Simulation summary

- reduced-density amorphous InGaZnO4 (ρ = 5.53 g cm⁻³), O atom (bonded to 1 In, 1 Ga and 2 Zn; 2.46 Å from the defect) at interstitial H (charge -1; as H on metal; nearest metals Zn at 1.7 Å, In at 1.9 Å, Zn at 2.9 Å, In at 2.9 Å and In at 3.4 Å): LAK on r²SCAN geometries (remark: such values missed their lab check; a learned potential made the glass; usually not the lowest form at this charge) quadrupole coupling C_Q of ¹⁷O 2.33 MHz